Relaxed structures from a DFT study of N on P's site in GaAl3P4 (P-43m)

They can include metastable forms and reference structures, such as a clean host or a free molecule. Learned potentials proposed many of the starting structures, and made any amorphous part.

A periodic cell (Al18Ga6NP23), relaxed in r2SCAN with forces of up to 0.13 eV/Å left:
48
Lattice="-5.4726 -5.4726 5.4726 -5.4726 5.4726 5.4726 -5.4726 0 -10.9453" pbc="T T T"
P -6.781 -1.309 -9.565
Al -8.194 -0.042 -8.141
P -6.766 1.379 -6.896
P -9.56 -1.454 -6.759
Ga -5.507 -0.047 -5.475
Al -8.173 2.74 -5.503
Ga -10.779 -5.312 -5.307
Al -8.411 -2.956 -5.258
N -9.551 -4.084 -4.083
P -12.233 -1.447 -4.092
P -6.911 -1.442 -4.115
P -9.574 1.376 -4.107
P -4.133 1.367 -4.092
Al -10.728 -2.953 -2.944
Al -13.635 -0.038 -2.748
Al -8.206 -0.011 -2.74
Al -2.718 0.02 -2.702
Al -10.966 2.74 -2.704
P -9.566 4.184 -1.452
P -6.907 -4.107 -1.447
P -9.58 -1.445 -1.447
P -4.104 -1.363 -1.366
P -6.843 1.375 -1.372
P -15.038 -1.304 -1.312
P -12.384 1.38 -1.319
Ga -10.961 -0.048 -0.067
Al -8.217 -2.749 -0.013
Ga -5.469 0.017 0.019
Al -8.212 2.787 -0.046
P -9.585 1.371 1.303
P -6.839 -1.384 1.368
P -12.384 -1.296 1.366
P -4.092 1.367 1.428
P -6.844 4.132 1.363
Al -13.884 0.214 2.518
Al -10.986 -2.695 2.726
Al -5.453 -2.746 2.742
Al -8.212 0.017 2.708
Al -10.948 2.733 2.722
Al -5.473 2.783 2.767
P -9.573 -1.364 4.093
P -6.837 1.372 4.099
P -6.782 -4.1 4.17
Ga -10.968 0.018 5.423
Al -8.206 -2.735 5.489
Ga -5.47 -0.012 5.47
Al -8.171 2.773 5.473
P -9.548 1.361 6.82

A periodic cell (Al18Ga6NP23, charge +2), relaxed in r2SCAN with forces of up to 0.13 eV/Å left:
48
Lattice="-5.4726 -5.4726 5.4726 -5.4726 5.4726 5.4726 -5.4726 0 -10.9453" pbc="T T T"
P -6.89 1.354 -6.849
P -9.617 -1.457 -6.7
Ga -5.417 0.046 -5.544
Al -8.267 2.734 -5.445
Al -8.334 -2.691 -5.082
P -6.681 -1.328 -4.162
P -9.626 1.35 -4.062
N -9.178 -3.399 -3.405
Al -11.049 -2.875 -2.869
Al -8.106 -0.021 -2.872
Al -2.795 0.027 -2.798
Al -13.696 -0.006 -2.695
Al -10.961 2.755 -2.671
P -9.126 -2.025 -2.036
P -9.547 4.24 -1.492
P -4.072 -1.343 -1.365
P -6.869 1.351 -1.403
P -12.47 1.46 -1.262
Al -8.207 2.811 -0.111
Al -8.075 -2.846 -0.038
Ga -5.489 -0.007 -0.022
Ga -11.249 0.283 0.278
P -9.604 -4.025 1.319
P -6.837 -1.384 1.347
P -9.512 1.387 1.314
P -6.874 4.107 1.349
P -1.444 -1.413 1.435
P -12.484 -1.268 1.425
P -4.139 1.319 1.396
Al -5.465 -2.752 2.745
Al -11.006 -2.69 2.719
Al -8.21 -0.041 2.722
Al -13.781 0.4 2.741
Al -5.544 2.69 2.699
Al -10.87 2.766 2.743
Al -2.826 -0.053 2.825
P -6.896 -4.088 4.088
P -9.577 -1.412 4.087
P -12.141 1.323 4.118
P -6.883 1.348 4.104
P -4.138 4.059 4.086
Ga -5.844 5.142 5.182
Al -8.269 -2.768 5.503
Ga -10.886 -0.078 5.493
Ga -5.522 0.002 5.484
Al -8.26 2.692 5.473
P -6.883 -1.39 6.837
P -9.582 1.331 6.869

A periodic cell (Al18Ga6NP23, charge -2), relaxed in r2SCAN with forces of up to 0.24 eV/Å left:
48
Lattice="-5.4726 -5.4726 5.4726 -5.4726 5.4726 5.4726 -5.4726 0 -10.9453" pbc="T T T"
Al -8.172 -0.044 -8.179
P -6.709 1.392 -6.937
P -9.548 -1.397 -6.77
Ga -10.942 0.005 -5.474
Ga -5.425 0.022 -5.483
Al -8.147 2.729 -5.547
Al -8.347 -2.75 -5.176
Ga -10.557 5.263 -5.087
P -12.243 -1.391 -4.08
P -6.813 -1.297 -4.099
P -9.577 1.407 -4.104
N -9.281 -3.565 -3.809
Al -10.643 -2.749 -2.871
Al -5.515 -2.729 -2.733
Al -13.681 -0.05 -2.725
Al -8.201 0.042 -2.725
Al -2.669 0.038 -2.654
Al -11.031 2.726 -2.678
P -9.586 4.189 -1.476
P -4.11 -1.38 -1.381
P -6.834 1.409 -1.35
P -9.555 -1.309 -1.329
P -12.439 1.388 -1.259
Al -8.257 2.804 -0.055
Al -8.177 -2.736 -0.021
Ga -10.986 0.012 0.011
Ga -5.461 -0.015 0.002
P -9.542 -4.069 1.402
P -6.81 -1.401 1.399
P -12.406 -1.291 1.375
P -4.085 1.33 1.369
P -9.589 1.401 1.356
P -6.88 4.108 1.357
Al -14.084 0.271 2.329
Al -10.979 -2.675 2.717
Al -8.216 -0.003 2.716
Al -5.484 2.713 2.687
Al -5.454 -2.792 2.814
P -12.422 1.329 3.988
P -4.094 4 4.018
P -9.56 -1.379 4.114
P -6.856 1.363 4.086
P -6.693 -4.203 4.262
Ga -11.021 0.009 5.413
Al -8.139 -2.773 5.481
Al -8.256 2.699 5.476
P -9.613 1.31 6.827
P -6.928 4.004 6.854

A periodic cell (Al36Ga12NP47), relaxed in r2SCAN:
96
Lattice="5.4726 10.9453 5.4726 5.4726 5.4726 -10.9453 -5.4726 10.9453 -5.4726" pbc="T T T"
Al 0.004 13.68 -13.674
P 1.374 15.113 -12.383
Al 2.717 13.702 -10.981
Ga -0.008 16.4 -10.95
Al 2.739 19.139 -10.963
Al 2.75 8.204 -10.939
Ga 5.468 10.928 -10.949
P 4.184 9.492 -9.566
P 1.37 12.305 -9.569
P -1.377 15.028 -9.571
P 4.091 15.038 -9.586
P 1.371 17.773 -9.58
P 4.1 20.503 -9.58
Al 5.689 7.987 -8.413
Al 2.747 5.456 -8.197
Al -2.725 10.929 -8.199
Al 2.773 10.894 -8.227
Al -0.039 13.652 -8.17
Al 5.476 13.674 -8.217
Al 2.721 16.396 -8.204
Al -0.006 19.127 -8.211
Al 5.471 19.136 -8.211
Al 2.735 21.872 -8.213
P 4.177 6.837 -6.915
P 6.842 9.493 -6.917
P 1.376 9.556 -6.851
P 4.109 12.293 -6.859
P -1.444 12.309 -6.768
P 1.349 15.028 -6.83
P 6.847 15.043 -6.84
P 4.092 17.773 -6.843
P 1.366 20.498 -6.846
P 6.842 20.504 -6.839
P 4.103 23.249 -6.848
Al -2.73 8.208 -5.47
Al 2.774 8.18 -5.509
Ga -0.006 10.926 -5.482
Ga 5.491 10.897 -5.522
Al 2.735 13.656 -5.478
Al 8.245 13.704 -5.471
Ga -0.051 16.37 -5.455
Ga 5.467 16.405 -5.469
Al 2.719 19.127 -5.463
Ga 5.472 21.879 -5.468
Al 2.731 24.602 -5.468
Ga -5.313 11.092 -5.312
Al -2.941 13.459 -5.255
P 1.377 6.831 -4.1
P -1.438 9.639 -4.099
P 4.115 9.556 -4.122
N -4.073 12.326 -4.073
P 1.364 12.301 -4.104
P 6.864 12.297 -4.134
P -1.444 14.965 -4.103
P 4.1 15.026 -4.105
P 9.636 15.098 -4.099
P 1.337 17.77 -4.082
P 6.853 17.768 -4.106
P 4.101 20.499 -4.102
Al -2.941 11.14 -2.942
Al -0.034 8.231 -2.755
Al 2.739 10.924 -2.752
Al 5.483 13.654 -2.753
Al 0.006 2.732 -2.721
Al 2.719 5.419 -2.699
Al -0.017 13.667 -2.733
Al -2.73 16.394 -2.73
Al 2.731 16.4 -2.737
Al 5.477 19.13 -2.74
Al 0.001 19.177 -2.699
P -1.375 6.837 -1.377
P 4.084 6.82 -1.364
P 1.362 9.564 -1.379
P -1.439 12.294 -1.439
P 4.101 12.3 -1.381
P 1.365 15.03 -1.371
P 6.844 15.027 -1.371
P -1.368 17.783 -1.367
P 4.098 17.776 -1.369
P 1.378 4.02 -1.287
P 1.373 20.572 -1.309
Al 2.729 8.2 0.006
Ga -0.036 10.933 -0.036
Ga 5.475 10.933 -0.006
Al 2.734 13.662 0
Ga 0.001 16.404 0.002
Ga 5.477 16.406 0
P 1.372 6.826 1.373
P 4.107 9.572 1.376
P 1.366 12.291 1.367
P 6.837 12.296 1.381
P 4.106 15.032 1.37
P 1.369 17.78 1.369
Al 2.733 16.402 2.734
Al 2.762 10.938 2.763
P 4.158 12.308 4.159

A periodic cell (Al18Ga6NP23), relaxed in HSE06:
48
Lattice="-5.4726 -5.4726 5.4726 -5.4726 5.4726 5.4726 -5.4726 0 -10.9453" pbc="T T T"
P -6.781 -1.309 -9.565
Al -8.194 -0.042 -8.141
P -6.766 1.379 -6.896
P -9.56 -1.454 -6.759
Ga -5.507 -0.047 -5.475
Al -8.173 2.74 -5.503
Ga -10.779 -5.312 -5.307
Al -8.411 -2.956 -5.258
N -9.551 -4.084 -4.083
P -12.233 -1.447 -4.092
P -6.911 -1.442 -4.115
P -9.574 1.376 -4.107
P -4.133 1.367 -4.092
Al -10.728 -2.953 -2.944
Al -13.635 -0.038 -2.748
Al -8.206 -0.011 -2.74
Al -2.718 0.02 -2.702
Al -10.966 2.74 -2.704
P -9.566 4.184 -1.452
P -6.907 -4.107 -1.447
P -9.58 -1.445 -1.447
P -4.104 -1.363 -1.366
P -6.843 1.375 -1.372
P -15.038 -1.304 -1.312
P -12.384 1.38 -1.319
Ga -10.961 -0.048 -0.067
Al -8.217 -2.749 -0.013
Ga -5.469 0.017 0.019
Al -8.212 2.787 -0.046
P -9.585 1.371 1.303
P -6.839 -1.384 1.368
P -12.384 -1.296 1.366
P -4.092 1.367 1.428
P -6.844 4.132 1.363
Al -13.884 0.214 2.518
Al -10.986 -2.695 2.726
Al -5.453 -2.746 2.742
Al -8.212 0.017 2.708
Al -10.948 2.733 2.722
Al -5.473 2.783 2.767
P -9.573 -1.364 4.093
P -6.837 1.372 4.099
P -6.782 -4.1 4.17
Ga -10.968 0.018 5.423
Al -8.206 -2.735 5.489
Ga -5.47 -0.012 5.47
Al -8.171 2.773 5.473
P -9.548 1.361 6.82

A periodic cell (Al18Ga6NP23, charge +2), relaxed in HSE06:
48
Lattice="-5.4726 -5.4726 5.4726 -5.4726 5.4726 5.4726 -5.4726 0 -10.9453" pbc="T T T"
Al -8.297 -0.052 -8.115
P -6.894 1.362 -6.848
P -9.611 -1.465 -6.702
Ga -5.42 0.049 -5.547
Al -8.268 2.735 -5.44
Al -8.335 -2.692 -5.081
P -6.678 -1.334 -4.163
P -9.627 1.347 -4.065
N -9.179 -3.402 -3.406
Al -11.048 -2.877 -2.872
Al -8.104 -0.021 -2.879
Al -2.798 0.031 -2.798
Al -13.693 -0.006 -2.696
Al -10.954 2.756 -2.674
P -9.118 -2.031 -2.038
P -9.547 4.243 -1.495
P -4.069 -1.343 -1.363
P -6.878 1.348 -1.401
P -12.476 1.478 -1.273
Al -8.207 2.817 -0.114
Al -8.072 -2.855 -0.033
Ga -5.489 -0.004 -0.022
Ga -11.267 0.304 0.286
P -9.611 -4.021 1.323
P -6.841 -1.383 1.345
P -9.508 1.394 1.312
P -1.449 -1.417 1.443
P -12.484 -1.27 1.432
P -4.134 1.314 1.399
P -6.879 4.104 1.357
Al -11.012 -2.692 2.727
Al -5.465 -2.748 2.742
Al -8.213 -0.038 2.721
Al -13.779 0.401 2.744
Al -5.538 2.688 2.696
Al -10.868 2.765 2.747
P -6.895 -4.083 4.084
P -9.57 -1.419 4.084
P -12.136 1.318 4.121
P -6.884 1.352 4.099
P -4.134 4.057 4.083
Ga -5.853 5.13 5.176
Al -8.267 -2.771 5.507
Ga -10.882 -0.089 5.498
Ga -5.518 0.001 5.474
Al -8.259 2.69 5.474
P -6.879 -1.386 6.833
P -9.582 1.331 6.871

A periodic cell (Al18Ga6NP23, charge -2), relaxed in HSE06 with forces of up to 0.19 eV/Å left:
48
Lattice="-5.4726 -5.4726 5.4726 -5.4726 5.4726 5.4726 -5.4726 0 -10.9453" pbc="T T T"
Al -8.169 -0.043 -8.175
P -6.71 1.398 -6.939
P -9.549 -1.399 -6.768
Ga -10.942 0.011 -5.473
Ga -5.421 0.027 -5.491
Al -8.147 2.733 -5.55
Al -8.345 -2.744 -5.168
Ga -10.55 5.232 -5.08
P -12.24 -1.392 -4.078
P -6.804 -1.292 -4.1
P -9.577 1.415 -4.101
N -9.269 -3.542 -3.796
Al -10.637 -2.745 -2.868
Al -5.524 -2.733 -2.721
Al -13.673 -0.045 -2.722
Al -8.2 0.042 -2.725
Al -2.668 0.05 -2.656
Al -11.034 2.73 -2.675
P -9.579 4.187 -1.479
P -4.105 -1.376 -1.386
P -6.832 1.409 -1.352
P -9.557 -1.305 -1.324
P -12.439 1.393 -1.253
Al -8.255 2.805 -0.054
Al -8.168 -2.737 -0.029
Ga -10.993 0.01 0.018
Ga -5.456 -0.012 0.002
P -9.541 -4.064 1.396
P -6.812 -1.396 1.4
P -12.414 -1.292 1.382
P -4.069 1.332 1.363
P -9.594 1.408 1.357
P -6.879 4.113 1.358
Al -14.112 0.268 2.303
Al -10.978 -2.673 2.715
Al -8.223 -0.001 2.715
Al -5.486 2.702 2.676
Al -5.466 -2.793 2.823
P -12.43 1.312 3.985
P -4.096 3.994 4.003
P -9.558 -1.383 4.116
P -6.86 1.365 4.085
P -6.679 -4.226 4.272
Ga -11.021 0.011 5.409
Al -8.123 -2.777 5.47
Al -8.271 2.687 5.476
P -9.623 1.305 6.842
P -6.94 3.996 6.85

A periodic cell (Al18Ga6NP23), relaxed in DD-RSH-CAM with forces of up to 0.15 eV/Å left:
48
Lattice="-5.4726 -5.4726 5.4726 -5.4726 5.4726 5.4726 -5.4726 0 -10.9453" pbc="T T T"
P -6.787 -1.314 -9.559
Al -8.195 -0.041 -8.141
P -6.772 1.384 -6.901
P -9.554 -1.46 -6.766
Ga -5.507 -0.048 -5.476
Al -8.173 2.741 -5.502
Ga -10.779 -5.312 -5.307
Al -8.411 -2.955 -5.258
N -9.546 -4.079 -4.078
P -12.238 -1.453 -4.086
P -6.916 -1.447 -4.109
P -9.569 1.381 -4.102
P -4.127 1.372 -4.087
Al -10.729 -2.954 -2.944
Al -13.635 -0.037 -2.748
Al -8.206 -0.01 -2.74
Al -2.718 0.021 -2.702
Al -10.967 2.74 -2.704
P -6.912 -4.102 -1.452
P -9.574 -1.451 -1.453
P -9.56 4.178 -1.458
P -4.097 -1.369 -1.372
P -6.849 1.381 -1.377
P -15.032 -1.31 -1.318
P -12.39 1.385 -1.323
Ga -10.961 -0.049 -0.067
Al -8.217 -2.748 -0.012
Ga -5.468 0.016 0.018
Al -8.212 2.788 -0.046
P -9.579 1.376 1.308
P -6.844 -1.389 1.374
P -12.389 -1.302 1.372
P -4.087 1.372 1.433
P -6.849 4.127 1.369
Al -13.884 0.216 2.518
Al -10.986 -2.695 2.726
Al -5.453 -2.747 2.742
Al -8.212 0.018 2.708
Al -10.948 2.732 2.722
Al -5.474 2.783 2.767
P -9.567 -1.371 4.086
P -6.842 1.378 4.095
P -6.787 -4.094 4.165
Ga -10.968 0.017 5.423
Al -8.206 -2.734 5.489
Ga -5.469 -0.013 5.469
Al -8.171 2.773 5.473
P -9.543 1.366 6.825

A periodic cell (Al18Ga6NP23, charge +2), relaxed in DD-RSH-CAM with forces of up to 0.10 eV/Å left:
48
Lattice="-5.4726 -5.4726 5.4726 -5.4726 5.4726 5.4726 -5.4726 0 -10.9453" pbc="T T T"
Al -8.299 -0.055 -8.111
P -6.899 1.362 -6.85
P -9.608 -1.472 -6.699
Ga -5.422 0.048 -5.546
Al -8.267 2.737 -5.439
Al -8.337 -2.698 -5.074
P -6.682 -1.34 -4.158
P -9.624 1.35 -4.061
N -9.184 -3.398 -3.401
Al -11.053 -2.876 -2.871
Al -8.108 -0.024 -2.876
Al -2.797 0.034 -2.796
Al -13.69 -0.005 -2.696
Al -10.953 2.755 -2.672
P -9.12 -2.038 -2.045
P -9.544 4.245 -1.501
P -4.066 -1.346 -1.365
P -6.881 1.351 -1.406
P -12.478 1.48 -1.274
Al -8.208 2.82 -0.118
Al -8.076 -2.851 -0.036
Ga -5.489 -0.003 -0.023
Ga -11.254 0.29 0.272
P -9.609 -4.019 1.326
P -6.843 -1.386 1.347
P -9.501 1.395 1.309
P -1.45 -1.419 1.45
P -12.488 -1.269 1.433
P -4.131 1.315 1.403
P -6.883 4.101 1.361
Al -11.014 -2.69 2.725
Al -5.463 -2.747 2.742
Al -8.212 -0.039 2.719
Al -13.782 0.407 2.739
Al -5.537 2.69 2.697
Al -10.864 2.762 2.744
P -6.895 -4.078 4.083
P -9.568 -1.421 4.081
P -12.14 1.322 4.117
P -6.888 1.356 4.095
P -4.128 4.056 4.081
Ga -5.846 5.136 5.183
Al -8.268 -2.771 5.507
Ga -10.884 -0.09 5.498
Ga -5.518 0.004 5.473
Al -8.257 2.692 5.476
P -6.881 -1.388 6.831
P -9.579 1.334 6.874

A periodic cell (Al18Ga6NP23, charge -2), relaxed in DD-RSH-CAM with forces of up to 0.20 eV/Å left:
48
Lattice="-5.4726 -5.4726 5.4726 -5.4726 5.4726 5.4726 -5.4726 0 -10.9453" pbc="T T T"
Al -8.168 -0.042 -8.172
P -6.709 1.402 -6.942
P -9.546 -1.403 -6.769
Ga -10.942 0.011 -5.473
Ga -5.421 0.024 -5.489
Al -8.145 2.736 -5.547
Al -8.353 -2.751 -5.165
Ga -10.555 5.244 -5.085
P -12.24 -1.397 -4.075
P -6.811 -1.298 -4.1
P -9.575 1.418 -4.099
N -9.277 -3.553 -3.805
Al -10.634 -2.752 -2.876
Al -5.525 -2.734 -2.722
Al -13.671 -0.044 -2.722
Al -8.2 0.042 -2.725
Al -2.666 0.047 -2.655
Al -11.032 2.733 -2.674
P -9.574 4.187 -1.482
P -4.105 -1.379 -1.388
P -6.833 1.411 -1.353
P -9.555 -1.311 -1.33
P -12.444 1.398 -1.255
Al -8.256 2.805 -0.053
Al -8.168 -2.739 -0.03
Ga -10.993 0.008 0.016
Ga -5.456 -0.012 0.005
P -9.536 -4.064 1.401
P -6.814 -1.401 1.402
P -12.416 -1.292 1.389
P -4.067 1.335 1.37
P -9.592 1.408 1.359
P -6.881 4.111 1.36
Al -14.115 0.27 2.299
Al -10.977 -2.673 2.715
Al -8.222 -0.002 2.715
Al -5.486 2.707 2.679
Al -5.464 -2.793 2.822
P -12.436 1.311 3.977
P -4.096 4 4.008
P -9.554 -1.386 4.115
P -6.862 1.368 4.082
P -6.678 -4.225 4.273
Ga -11.022 0.011 5.407
Al -8.123 -2.777 5.473
Al -8.268 2.691 5.476
P -9.619 1.308 6.841
P -6.936 4.003 6.849
